Simulation summary

r²SCAN+D4 run on Mg5ZnO6 (space group P31m) (remark: doubtful: it includes the strain energy of another functional's geometry) finished: E_mix (ref. ZnO and MgO, both P63mc) = -2.297 meV/atom